{"compound": "the gas-phase dissociative ionization e⁻ + MoBr → Mo⁺ + Br + 2 e⁻", "method": "ωB97M-V//ωB97X-D3(BJ)", "remark": "not checked against measurements; includes a large, rough spin-orbit shift", "thermodynamic threshold (T = 0 K) [eV]": 10.12}